Simulation summary

MS-PBEl gives tetragonal Sc₂MnAuC (P4/mmm) (under an applied pressure of 4 GPa) (remark: not the ground state) a theoretical band gap of 0.00 eV.

r2SCAN+SOC gives NiAs-type SnCu (P63/mmc) (+1% biaxial strain in the (0001) plane) a density of states within about 0.2 eV of the Fermi level of 0.321 states/eV per atom, a mean Fermi velocity of 11.83 10⁵ m/s, an energy relative to the unstrained cell of 2.061 meV/atom and a mean in-plane stress, positive in tension of 1.713 GPa.

optB88-vdW gives trigonal Sr₂SI₂ (P3̄m1) a hole mass (harmonic mean over directions) of 0.680 m_e, a shear modulus (Hill average) of 11.02 GPa, a Young's modulus (Hill average) of 28.15 GPa, an elastic constant C11 of 46.71 GPa and an elastic constant C12 of 13.94 GPa.

LDA gives CdAs2 (I4122) (remark: without LO-TO splitting) a highest zone-center phonon frequency of 257 cm⁻¹.